Simulation summary

At the r2SCAN level, InSnSb(112̄0) (R3m) (6.3 Å thin film) shows a mean distance to the nearest neighbour of 2.950 Å, a distance between the film's outermost nuclei of 4.609 Å and a shortest distance between two atoms of 2.868 Å.
According to r2SCAN, BaAu₂InSn(110) (P4/nmm) (9.8 Å thin film) has a mean distance to the nearest neighbour of 2.894 Å, a distance between the film's outermost nuclei of 8.113 Å and a shortest distance between two atoms of 2.722 Å.
According to HSE06, Fr₃IrF₆(110) (Fm3̄m) (6.8 Å thin film) has a mean distance to the nearest neighbour of 2.289 Å, a distance between the film's outermost nuclei of 5.163 Å and a shortest distance between two atoms of 1.993 Å.
At the PBEsol level, Ca₂ZrSnS₆(010) (P2₁/c) (7.0 Å thin film) shows a mean distance to the nearest neighbour of 2.469 Å, a distance between the film's outermost nuclei of 6.159 Å and a shortest distance between two atoms of 2.359 Å.